Formula; Symmetry; Case; Theory; Total magnetic moment per atom [Bohr magnetons per atom]
Co1 Fe2 Pd1(110); P4/mmm; 3.8-Å-thick slab; DFT (LDA); 1.98